Simulation summary

Q: What does DFT (r2SCAN) give for NiRh₂Ir₂ (space group Immm, No. 71)?
A: The unscreened intraband plasma energy is 6.54 eV, the lowest of the three principal unscreened plasma energies is 5.37 eV, the LSPR quality factor −ε′/ε″ (λ = 633 nm) is 0.80, the solar-weighted absorptance of an optically thick sample is 20 %, the luminous transmittance of a 10 nm thick film is 9 % and the width of the photon-energy range with hyperbolic dispersion is 0.00 eV.

Q: What does r2SCAN+rVV10 give for Na₃TcBr₇ (space group Cm, No. 8)?
A: The me* along b is 8.0 m₀, the effective electron mass at 5° to the a* axis is 8.8 m₀ and the conduction-band effective mass at 5° from the c axis is 11 m₀.